Computed values

When the solution-phase equilibrium H2PO4⁻ + [Bi(H2PO4)(H2O)7]²⁺ ⇌ [Bi(H2PO4)2(H2O)4]⁺ + 3 H2O (solvent: water) (ligand, in any protonation state: phosphate) is calculated with PBE0-D3(BJ)/SMD//B3LYP-D4 with no outer waters (remark: the same calculation in ωB97M-V/SMD missed its lab check; the method's mean absolute error on like measurements is 10.0 log units), the log10 K_assoc at T = 25 °C is 11.4. We ran PBE0-D3(BJ)/SMD//B3LYP-D4 with no outer waters on [Mo(H2O)6]³⁺(aq) + C2H3O2⁻(aq) ⇌ [Mo(C2H3O2)(H2O)5]²⁺(aq) + H2O (ligand, in any protonation state: acetate) (remark: the same calculation in ωB97M-V/SMD missed its lab check; the method's mean absolute error on like measurements is 10.0 log units) and found that its log10 K_assoc at T = 25 °C is 14.7. We ran PBE0-D3(BJ)/SMD//B3LYP-D4 with no outer waters on the solution-phase equilibrium C6H8N3O2⁻ + [Cu(H2O)6]²⁺ ⇌ [Cu(C6H8N3O2)(H2O)4]⁺ + 2 H2O (solvent: water) (ligand, in any protonation state: L-histidinate) (remark: the same calculation in ωB97M-V/SMD missed its lab check; the method's mean absolute error on like measurements is 10.0 log units) and found that its log10 K_assoc at T = 25 °C is 22.9. When the ligand substitution [Bi(C2H5NO2)(OH)(H2O)3]²⁺ + C2H4NO2⁻ ⇄ [Bi(C2H4NO2)2(H2O)3]⁺ + H2O in aqueous medium (ligand, in any protonation state: glycinate) is calculated with LC-ωPBE-D3(BJ)/SMD//B3LYP-D4 with no outer waters (remark: the same calculation in ωB97M-V/SMD missed its lab check; the method's mean absolute error on like measurements is 10.4 log units), the log10 K_assoc at T = 25 °C is 14.6. We ran LC-ωPBE-D3(BJ)/SMD//B3LYP-D4 with no outer waters on the aqueous equilibrium [Bi(C2H8NO)(OH)(H2O)5]³⁺ + C2H7NO ⇌ [Bi(C2H6NO)(C2H8NO)(H2O)4]³⁺ + 2 H2O (ligand, in any protonation state: ethanolamine) (remark: the same calculation in ωB97M-V/SMD missed its lab check; the method's mean absolute error on like measurements is 10.4 log units) and found that its log10 K_assoc at T = 25 °C is 10.4. When the aqueous equilibrium [Mo(H2O)6]³⁺ + C3H2O4²⁻ ⇌ [Mo(C3H2O4)(H2O)4]⁺ + 2 H2O (ligand, in any protonation state: malonate) is calculated with r2SCAN-D4/SMD//B3LYP-D4 with no outer waters (remark: the same calculation in ωB97M-V/SMD missed its lab check; the method's mean absolute error on like measurements is 10.1 log units), the log10 K_assoc at T = 25 °C is 25.4.